Calculated properties

Within PBE, the (010) surface of Li2PdO2 (Immm) (5.7 Å film) is found to have a surface energy γ of 0.6 J/m².
a (100)-oriented orthorhombic TiPtSi2 surface (Pmn21, #31) (8.1 Å film) was studied in MACE-MPA-0 (machine-learned potential), where its surface energy γ equals 1.2 J/m².
a (0001)-oriented rhombohedral Ni2O3 surface (R-3c, #167) (6.6 Å film) was studied in r2SCAN (remark: doubtful: it includes the strain energy of another functional's geometry), where its surface energy γ equals 1.2 J/m².
Within SevenNet-l3i5 (machine-learned potential), the (010) surface of TiCoNi2Al2 (Amm2) (4.1 Å film) is found to have a surface energy γ of 1.6 J/m².
The (10-10) surface of CaMg2 (P63/mmc) (16.1 Å film) was studied in SevenNet-0 (machine-learned potential), where its surface energy γ equals 0.4 J/m².
a (001)-oriented tetragonal Li2AgSn2 surface (I41/amd, #141) (19.8 Å film) was studied in LDA (remark: doubtful: it includes the strain energy of another functional's geometry), where its surface energy γ equals 1.2 J/m².
a (11-20)-oriented rhombohedral InGaAsSb surface (R3m, #160) (6.6 Å film) was studied in PBE, where its surface energy γ equals 0.4 J/m².
Within PET-OMAD-S (machine-learned potential), a (001)-oriented orthorhombic Ta2NbSi6 surface (C222, #21) (6.6 Å film) is found to have a surface energy γ of 2.3 J/m².
Within PET-OMat-S (machine-learned potential), a (010)-oriented orthorhombic TaVP2 surface (Imm2, #44) (9.9 Å film) is found to have a surface energy γ of 2.5 J/m².
The (100) surface of Ga4AlAs5 (I-4) (18.2 Å film) was studied in PET-MAD-S 1.6+D3(BJ) (machine-learned potential), where its surface energy γ equals 1.3 J/m².
Within MACE-MPA-0 (machine-learned potential), a (001)-oriented orthorhombic Ta2TiC3 surface (Immm, #71) (4.7 Å film) is found to have a surface energy γ of 3.3 J/m².
Within LDA, the (11-20) surface of Al2O3 (R-3) (7.2 Å film) (remark: doubtful: it includes the strain energy of another functional's geometry) is found to have a surface energy γ of 2.3 J/m². Measurements on Al2O3 (phase not stated) find a mean surface energy of 0.905 J/m² (face).
Within vdW-DF-C09, a (11-20)-oriented trigonal Al2NP surface (P3m1, #156) (3.4 Å film) (remark: doubtful: it includes the strain energy of another functional's geometry) is found to have a surface energy γ of 0.8 J/m².
Within r2SCAN, a (010)-oriented ZrGa2-type TiAl2 surface (18.1 Å film) (remark: doubtful: it includes the strain energy of another functional's geometry) is found to have a surface energy γ of 1.7 J/m².
Within PBE, the (110) surface of beta-Y2Si2O7 (C2/m) (16.3 Å film) is found to have a surface energy γ of 0.9 J/m².
a (110)-oriented rock-salt InSe surface (Fm-3m, #225) (10.5 Å film) was studied in PET-OMat-S (machine-learned potential), where its surface energy γ equals 0.2 J/m².